Simulation summary

| Compound | System | Functional | Remark | Result |
|---|---|---|---|---|
| Cu2O(100) with 5.6 bridging OH per nm² (a model of copper's native oxide) | tricarbonyl(trimethylenemethane)ruthenium adsorbed on a full inhibitor layer of bis(dimethylamino)dimethylsilane (bound by SiMe2(NMe2)2 + H* → SiC4H12N* + C2H7N; 1.4 per nm²), 1.43 nm² cell | transition-state theory on HSE06-D3(BJ)//r²SCAN+rVV10 | not checked against measurements; with estimated vibrations | Arrhenius activation energy of molecular desorption (250 °C) 0.59 eV; log10 of the rate constant of molecular desorption in s⁻¹ (150 °C) 10.5; log10 of the rate constant of molecular desorption in s⁻¹ (250 °C) 11.8; log10 of the rate constant of molecular desorption in s⁻¹ (350 °C) 12.7 |
| NH3 adsorbed on bare zinc-blende ZnS(110) | undissociated, 0.82 molecules/nm² | RPBE-D3//r²SCAN+rVV10 | the same calculation in r2SCAN+rVV10 missed its lab check | adsorption energy (negative if bound) -1.15 eV |